DFT results

Task: estimate the HSE06+D3 result for orthorhombic lead(II) selenide (PbSe) (Cmcm, No. 63).
Answer: net magnetization 0.00 μB per atom

Task: estimate the DFT-r2SCAN result for interstitial copper in monoclinic Li3In17N18 (Pm, No. 6) (remark: may include the filling of a band).
Answer: Cu–host binding energy for a single guest atom -1.15 eV

Task: estimate the DFT-r2SCAN result for orthorhombic Ba3ZnO4 (Pmc2_1, No. 26).
Answer: E_form -2.48 eV atom⁻¹

Q: What does DFT-HSE06 give for triclinic BeCo23O24 (P1, No. 1)?
A: The E_form is -1.54 eV atom⁻¹.

Task: estimate the r2SCAN+rVV10 result for RbNa2Th6Mg8P8N6H (R3m).
Answer: elongation of the equilibrium crystal shape 1 and Wulff area fraction of the main facet family 83 %

Task: estimate the HSE06+D3 result for ilmenite-type sodium niobium oxide (R-3, No. 148).
Answer: net magnetization 0.00 μB per atom

Q: What does r2SCAN+rVV10 give for AcO (F-43m)?
A: The incompressibility is 82 GPa.

Q: What does DFT-r2SCAN give for Ba3Sr2Sc4NbO13 (P2/m) (remark: the magnetic order is undecided)?
A: The highest magnetic moment on any atom is 0.04 μ_B, the magnetisation μ_0M is 0.03 T and the abs(P(E_F)) is 57 %.

Q: What does the study of adsorption in HSE06 (starting from r2SCAN's structures) give for orthorhombic YTiO2N (010) (P2_12_12_1, No. 19) (slab: large)?
A: The E_ad of H using HSE06 is -0.49 eV.

Q: What does a fit to the RPA's screening (on r2SCAN's bands) give for monoclinic V2W8Mo2O35 (C2, No. 5)?
A: The screening parameter is 1.28 Å⁻¹.

Task: estimate the DFT-r2SCAN result for trigonal TiVRe10N6 (P3m1, No. 156).
Answer: incompressibility 396 GPa

Task: estimate the DFT-r2SCAN result for tetragonal Mn5Al4Bi (P4/nmm, No. 129) (remark: the magnetic order is undecided).
Answer: net magnetization 0.00 μB per atom